Calculated properties

When a Zn atom (bonded to 4 O; 3.72 Å from the defect) at interstitial H (charge -1; as H on metal; nearest metals In at 1.9 Å, In at 1.9 Å, Ga at 3.2 Å, Ga at 3.2 Å and Zn at 3.3 Å) in reduced-density amorphous InGaZnO4 (ρ = 4.75 g cm⁻³) is calculated with DFT-r2SCAN (remark: such values missed their lab check; a learned potential made the glass; usually not the lowest form at this charge; includes a lasting rearrangement of the glass), the ⁶⁷Zn quadrupolar coupling constant C_Q is -26.8 MHz and the EFG asymmetry parameter η is 0.65.